Calculated properties

According to PBEsol, Mn2AuSnS4 [I-42m] has a density of 5.306 g/cm³, a mean distance to the nearest neighbour of 2.364 Å, a lattice constant a of 5.489 Å, a lattice constant c of 11.51 Å and a mean distance from the Au site to its 4 nearest neighbours of 2.482 Å.

At the r2SCAN level, HfZr4C4P [I4/mmm] shows a density of 7.339 g/cm³, a mean distance to the nearest neighbour of 2.325 Å, a lattice constant a of 3.427 Å, a lattice constant c of 23.98 Å and a mean distance from the P site to its 6 nearest neighbours of 2.479 Å.

At the HSE06 level, CsRbNa2SeS [Pmm2] shows a density of 3.353 g/cm³ and a mean distance to the nearest neighbour of 3.097 Å.

Measurements on PuGa3 (Ni3Sn type, P63/mmc) find a density of 9.48 g/cm³ (X-ray). At the PBEsol level, PuGa3 [Pm-3m] shows a density of 10.21 g/cm³, a mean distance to the nearest neighbour of 2.965 Å, a lattice constant a of 4.193 Å and a mean distance from the Ga site to its 12 nearest neighbours of 2.965 Å.

At the r2SCAN level, BiNiO3 [Pm-3m] shows a density of 9.692 g/cm³, a mean distance to the nearest neighbour of 2.048 Å, a lattice constant a of 3.782 Å and a shortest distance from Bi to another atom of 2.674 Å.

At the r2SCAN level, AgTi4 [R-3m] shows a density of 5.744 g/cm³, a mean distance to the nearest neighbour of 2.822 Å, a lattice constant a of 2.916 Å, a lattice constant c of 35.27 Å and a mean distance from the Ti site to its 12 nearest neighbours of 2.899 Å.

According to r2SCAN, MnIr4CuAl2 [P4/mmm] has a density of 14.55 g/cm³, a mean distance to the nearest neighbour of 2.590 Å, a lattice constant a of 4.240 Å, a lattice constant c of 5.977 Å and a mean distance from the Al site to its 8 nearest neighbours of 2.594 Å.

At the rev-vdW-DF2 level, AlSeF [P-1] shows a density of 3.612 g/cm³, a mean distance to the nearest neighbour of 2.036 Å, a lattice constant a of 3.736 Å, a lattice constant b of 5.500 Å, a lattice constant c of 6.029 Å and a mean distance from the Se site to its 3 nearest neighbours of 2.467 Å.

According to HSE06+D3, InSbS3 [Cmc2_1] has a density of 4.597 g/cm³, a mean distance to the nearest neighbour of 2.575 Å, a lattice constant a of 3.755 Å, a lattice constant b of 19.27 Å, a lattice constant c of 6.643 Å and a mean distance from the S site to its first shell of neighbours of 2.728 Å.

According to r2SCAN, ScAuSn [Pnma] has a density of 9.456 g/cm³, a mean distance to the nearest neighbour of 2.805 Å, a lattice constant a of 6.937 Å, a lattice constant b of 4.517 Å, a lattice constant c of 8.083 Å and a shortest distance from Au to another atom of 2.688 Å.

According to r2SCAN, Sr2ScRuO6 [P4/mmm] (ordered P4/mmm structure with 33% unlike-atom pairs) has a density of 5.416 g/cm³ and a mean distance to the nearest neighbour of 2.115 Å.

According to PBEsol, Co3AgRu3 [I4mm] has a density of 11.08 g/cm³, a mean distance to the nearest neighbour of 2.505 Å, a lattice constant a of 2.624 Å, a lattice constant c of 25.59 Å and a mean distance from the Ru site to its 12 nearest neighbours of 2.649 Å.

According to r2SCAN, Pd2Ni2In2BiSb [Pm] has a density of 9.575 g/cm³, a mean distance to the nearest neighbour of 2.650 Å, a lattice constant a of 5.313 Å, a lattice constant b of 4.085 Å, a lattice constant c of 7.117 Å and a β of the conventional cell of 90.49 °.

According to r2SCAN, TiNb2AlC2 [P6_3/mmc] has a density of 6.029 g/cm³, a mean distance to the nearest neighbour of 2.282 Å, a lattice constant a of 3.097 Å, a lattice constant c of 18.88 Å and a mean distance from the Ti site to its 6 nearest neighbours of 2.195 Å.

At the PBEsol level, Co2Ag3Ni3 [Amm2] shows a density of 10.01 g/cm³, a mean distance to the nearest neighbour of 2.486 Å, a lattice constant a of 2.612 Å, a lattice constant b of 11.78 Å, a lattice constant c of 6.660 Å and a mean distance from the Ni site to its 11 nearest neighbours of 2.566 Å.

At the PBEsol level, Cs2NaP [P63/mmc] shows a density of 3.506 g/cm³, a mean distance to the nearest neighbour of 3.290 Å, a lattice constant a of 5.198 Å and a mean distance from the Cs site to its 11 nearest neighbours of 3.796 Å.

At the r2SCAN level, W2Mo2CrC5 [Cm] shows a density of 11.11 g/cm³, a mean distance to the nearest neighbour of 2.152 Å, a lattice constant a of 5.763 Å, a lattice constant b of 5.582 Å, a lattice constant c of 12.56 Å and a β of the conventional cell of 96.59 °.

According to PBEsol, CrIr2Ni [I-4m2] has a density of 16.30 g/cm³, a mean distance to the nearest neighbour of 2.575 Å, a lattice constant a of 3.642 Å, a lattice constant c of 7.606 Å and a mean distance from the Ir site to its 12 nearest neighbours of 2.614 Å.

When unstrained HfSiO4 (tetragonal, I41/amd) is measured, the density is 7 g/cm³ (298 K). At the r2SCAN level, HfSiO4 [F-43m] (+2.4% uniaxial strain along [110]) shows a density of 3.250 g/cm³, a mean distance to the nearest neighbour of 1.672 Å, a shortest distance from Hf to its first shell of neighbours of 1.927 Å, a longest distance from Hf to its first shell of neighbours of 1.941 Å and a mean transverse strain of -0.986 %.

Measurements on Kr (fcc, Fm-3m) find a density of 3.09 g/cm³. At the HSE06+D3 level, Kr [R-3m] shows a density of 2.498 g/cm³ and a lattice constant a of 4.287 Å.

At the r2SCAN level, Sr2In6Pb [P-3m1] shows a density of 6.703 g/cm³, a mean distance to the nearest neighbour of 3.165 Å, a lattice constant a of 6.779 Å, a lattice constant c of 6.670 Å and a mean distance from the Pb site to its 6 nearest neighbours of 3.125 Å.

At the r2SCAN level, LaAg2Pb2 [I4/mmm] shows a density of 9.620 g/cm³, a mean distance to the nearest neighbour of 2.987 Å, a lattice constant a of 4.608 Å, a lattice constant c of 12.50 Å and a mean distance from the Pb site to its 5 nearest neighbours of 2.858 Å.

According to HSE06, In2GaAs3 [P-4m2] has a density of 5.460 g/cm³, a mean distance to the nearest neighbour of 2.564 Å, a lattice constant a of 4.214 Å, a lattice constant c of 17.95 Å and a mean distance from the As site to its 4 nearest neighbours of 2.585 Å.

Measurements on Se (grey, P3121) find a density of 4.82 g/cm³ (293 K). At the rev-vdW-DF2 level, Se [C2/c] shows a density of 4.503 g/cm³, a mean distance to the nearest neighbour of 2.387 Å, a lattice constant a of 13.88 Å, a lattice constant b of 10.61 Å, a lattice constant c of 8.611 Å and a β of the conventional cell of 113.2 °.